Computed values

Crystal, Case, Theory, Remark, Shortest Ni-Ni distance within the cluster [Å], Shortest distance to a surface H atom [Å], Net Bader charge on the cluster [e], Net Hirshfeld spin moment on the cluster [μB], Adhesion energy against the free cluster frozen in this shape (positive if bound) [eV]
cluster of 3 Ni atoms on α-cristobalite SiO2(101) terminated by 2.4 OSi(CH3)3 and 2.4 OH groups per square nanometer, lowest in energy among the flat-lying isomers, r2SCAN+rVV10, an atom lies within the surface, 2.20, 1.82, 0.27, 2.1, 2.53